| Formula | Space group | System | Method | Remark | Result |
|---|---|---|---|---|---|
| neutral Tc atom interacting with a second neutral Tc atom in vacuum | - | lowest electronic state found, relative to the separated-atom limit | scalar-relativistic Hartree-Fock | not checked against measurements | interaction energy ΔE_int at 0.7 Å 902.3 eV; interaction energy ΔE_int at 0.8 Å 531.3 eV; interaction energy ΔE_int at 0.9 Å 310.4 eV; interaction energy ΔE_int at 1 Å 184.0 eV; interaction energy ΔE_int at 1.1 Å 111.2 eV; interaction energy ΔE_int at 1.2 Å 67.61 eV |
| one Sc atom on unsupported monolayer h-BN with one missing N atom | - | - | HSE06+rVV10 on r2SCAN+rVV10 geometries | the same calculation in r2SCAN+rVV10 missed its lab check | saddle-point energy for permeation relative to the free atom 0.71 eV; ΔETS for passing through the sheet (ref. adatom on pristine sheet) 1.00 eV |
| gaseous InMeF2 | - | name: difluoro(methyl)indium | ωB97M-V//ωB97X-D3(BJ) | not checked against measurements | ionization energy without geometry relaxation 11.69 eV; adiabatic ionisation potential (AIP) 10.53 eV; EA (vertical) 0.16 eV; AEA 1.39 eV; vertical detachment energy (VDE) of the anion 2.37 eV |
| Ga-doped 3C-SiC (F-43m, 7.6×10²⁰ cm⁻³, 1.56% of C sites substituted) | - | periodic neutral impurities, r2SCAN lattice of the undoped host, spin-orbit coupling neglected | DFT (r2SCAN) | not checked against measurements | gallium character of the conduction band edge 1.6 %; conduction band edge spin splitting (minority minus majority) 0.007 eV |
| Mo-substitutional Ti in freestanding ML 2H-MoSe2 | - | - | hybrid DFT (HSE06) | the spin is unsure; such sites, shapes and spins missed their lab check | total spin magnetisation (q = +1) 3 Bohr magnetons; total spin magnetisation (q = 0) 2 Bohr magnetons |
| bare Mo(110) | - | MoOF4 adsorbed on a full inhibitor layer of butanethiol (bound by BuSH → C4H9S* + ½ H2; 5.9 per nm²), 1.54 nm² cell | optB88-vdW//r2SCAN+rVV10 | not checked against measurements; it binds more strongly between the inhibitors; the adsorbed precursor is ionized, so this holds only at about one per cell | E_ads of the molecule (negative = bound) -1.19 eV |
| O interstitial in amorphous In-Ga-Zn-O (In:Ga:Zn = 2:3:1) | - | at a site where it rests at charge 0 as a peroxide ion, with O bonded to In at 2.12 Å, In at 2.19 Å, and O bonded to Ga at 2.00 Å, Ga at 2.03 Å | DD-PBE0 | a learned potential made the glass; not checked against measurements, and a related check on crystals missed; one site in one model | E_CBM - E(0/-2) 1.65 eV; E(0/-2) - E_VBM 2.09 eV |
| isolated Cr⁰–Se⁰ atom pair | - | lowest electronic state found, relative to the separated-atom limit | scalar-relativistic CCSD(T) | not checked against measurements | interaction energy ΔE_int at 0.4 Å 2662.2 eV; interaction energy ΔE_int at 0.45 Å 1851.1 eV; interaction energy ΔE_int at 0.5 Å 1328.2 eV; interaction energy ΔE_int at 0.6 Å 745.9 eV; interaction energy ΔE_int at 0.7 Å 453.3 eV; interaction energy ΔE_int at 0.8 Å 282.1 eV |
| am-InGaZnO4 | - | O atom (bonded to 1 In and 2 Ga; to 1 In and 3 Ga without the defect; 2.52 Å from the defect) at an O vacancy (charge +2; the missing O was bonded to 2 In and 1 Ga; nearest metals Ga at 2.4 Å, In at 2.5 Å, In at 2.5 Å, Ga at 3.0 Å and Zn at 3.1 Å) | LAK on r2SCAN geometries | such values missed their lab check; a learned potential made the glass | ¹⁷O quadrupole coupling constant (C_Q) 3.63 MHz |
| AlH2Cl* dissociation to AlHCl* + H* on the (110) face of the γ phase of TiAl, Al-terminated | - | - | harmonic transition-state theory on r2SCAN+rVV10//rev-vdW-DF2 | the same calculation in rev-vdW-DF2 missed its lab check on barriers; the slab's lower magnetic state isn't used | log10 of the reverse reaction rate per site in s⁻¹ at unit coverages and 300 °C 8.7; log10 of the reactive uptake coefficient per gas-surface collision at T = 300 °C 0.0 |
| one excess La atom in organosilicate low-k dielectric (SiCOH) with 1/4 of bridges as CH2 | - | charge: +1, configurational average over supercells | r2SCAN+rVV10 on r2SCAN geometries | not checked against measurements; the glass is a bond-switching model; a lower path may be missing; a saddle is unconfirmed | effective migration barrier over 10 Å, measured from the lowest site 2.70 eV |
| Si(100)-(2×1) passivated with one H per dimer atom (two per dimer) | - | etch step (*Si)2(*SiH)SiF + H2O2(g) → (*Si)2SiF(OH) + *SiH(OH) (H2O2 breaking the Si-Si dimer bond), surface unit cell of 1.18 nm² | HSE06-D3(BJ)//r2SCAN+rVV10 | not checked against measurements; other bonds change too | ΔE from the separated reactants to the product -5.11 eV |
| YSi | Cmcm, no. 63 | substitutional Y on the Si sublattice paired with a single Si vacancy | DFT-PBEsol | not checked against measurements | pair binding energy (Si vacancy and Y on Si's site, energy cost of separating the pair) 1.60 eV |
| ordered In0.75Al0.25As | P-43m, no. 215 | interstitial Cl (Cl_i), ordered alloy, under the most favorable growth conditions for the defect, Δμ_Cl = -2.07 eV relative to the elemental phase | r2SCAN+rVV10 with HSE06 band edges | a lower state may be missing; not checked against measurements | defect formation energy of the +1 charge state for EF at the valence band edge 1.96 eV; defect formation energy of the 0 charge state for EF at the valence band edge 2.89 eV; defect formation energy of the -1 charge state for EF at the valence band edge 3.63 eV; formation energy with the Fermi level at midgap 2.48 eV |
| 4H-SiC(0001), with one H on each top Si atom, after adsorbing 4.1 HF per nm² | - | reaction HF(g) → HF(surface, split or whole), 0.98 nm² cell | RPBE//r2SCAN+rVV10 | r2SCAN+rVV10 missed its lab check on metals; a rebuilt layer, which a real surface needn't reach; on the hexagonally stacked one of this polytype's two terraces | average ΔE of reaction over the coverage range from zero to the present coverage -0.68 eV; mean differential reaction energy over the coverage step from 3.1 per nm² to this coverage -0.68 eV |
| gas-phase fragmentation of the RuH(PF3)4⁻ anion to H⁻ and neutral Ru(PF3)4 | - | - | ωB97M-V//ωB97X-D3(BJ) | not checked against measurements | D(0 K) 5.46 eV |
| gaseous GeCl(OEt)⁺ | - | doublet, cation of: chloro(ethoxo)germanium | ωB97X-D3(BJ) | - | Hirshfeld charge on Ge 0.76 e; Hirshfeld charge on Cl 0.08 e; net Hirshfeld charge on the ethoxide ligand 0.16 e; Hirshfeld atomic spin population of germanium 0.53; Hirshfeld atomic spin population of chlorine 0.20; Hirshfeld spin population ρs(OEt) 0.27 |
| polar orthorhombic (space group No. 29) HfO2 co-substituted with Gd (12.5% of cation sites) and Ge (6.25% of cation sites) plus compensating O-site vacancies (3.12% of O sites) | - | σ = 0, Hf26Gd4Ge2O62 SQS (one configuration), homogeneous P reversal through Pbcm, O anions traversing the metal planes | r2SCAN+rVV10 | includes an atom's hop to another site | mean displacement of the anion sublattice relative to the cation sublattice 0.811 Å; anion effective charge Z_eff averaged over its displacement -2.00 e |
| self-trapped holes (a peroxide at charge +2) in amorphous In-Ga-Zn oxide (In:Ga:Zn = 10:1:1) | - | on atoms within a few Å of an O site at the top of the valence band, originally bonded to Ga at 1.90 Å, Zn at 2.07 Å, In at 2.20 Å, In at 2.27 Å | HISS | a learned potential made the glass; not checked against measurements, and a related check on crystals missed; a single hole may be bound too weakly; one site in one model | E_CBM - E(+2/+1) 0.69 eV; E_CBM - E(+1/0) 2.01 eV; E(+2/+1) - E_VBM 2.15 eV; E(+1/0) - E_VBM 0.83 eV |
| aqueous Si(OH)3-CH2SiH3 + HF2⁻ reaction (Si-C bond broken, SiC or SiCO cluster model) | - | 1 M etchant, 3 more waters treated explicitly, associative channel | LC-ωPBE-D3(BJ)/SMD//B3LYP-D4 | this method missed its lab check | ΔG‡ at 25 °C (maximum rise in G from the reactants or any prior minimum) 160.6 kJ mol⁻¹; log10 of the pseudo-first-order Eyring rate constant per bond in s⁻¹ at 25 °C and 1 mol/L etchant -15.4 |
| amorphous oxide with a metal composition of In:Ga:Zn = 4:1:1 | - | In atom (neighbours O at 2.16, 2.20, 2.20, 2.31 and 2.44 Å; H at 1.86 Å; nearest metal In at 3.09 Å; 1.86 Å from the defect) at interstitial H (charge -1; as H on metal; nearest metals In at 1.9 Å, In at 2.2 Å, In at 2.5 Å, In at 2.6 Å and Zn at 3.2 Å) | r2SCAN ΔSCF | not checked against measurements; a learned potential made the glass; usually not the lowest form at this charge; includes a lasting rearrangement of the glass; without the cell's charged background, about 0.2 eV higher per unit of positive charge | EB(In 3d) − ⟨EB(In 3d, defect-free film)⟩ 0.13 eV |
| a free-standing (111) film of 2 cation layers cut from polar orthorhombic (Pca21) HfO2 | - | polar axis c, bare | PBEsol on r2SCAN+rVV10 geometries | not checked against measurements | parent bulk phase energy with the monoclinic (P21/c) bulk set to zero 60.0 meV per cation; vacuum level difference between the polar faces (positive minus negative) -0.76 eV |
| gas-phase reaction CoF3 → CoF2 + F | - | - | PBE0-D3(BJ) | - | bond dissociation enthalpy at 298 K 286.5 kJ mol⁻¹; reaction entropy at 298 K and 1 bar 111 J/(mol K) |
| Ru(0001), with a quarter layer of O in hcp hollows (2×2) | - | surface Ru atom (bonded to H and 9 Ru, and to S of the adsorbate; 1.2 Å below the adsorbate-free surface's top heavy atom) beside the adsorbed product of the step H2S → SH* + H* (H2S dissociates at a bond to H), coverage 0.99 per nm² | r2SCAN+rVV10 | the product may have lower forms | Ru-H bond distance 2.04 Å; shortest Ru-Ru bond distance 2.54 Å; longest Ru–Ru bond length 2.79 Å; length of the Ru-S bond to the adsorbed species 2.59 Å |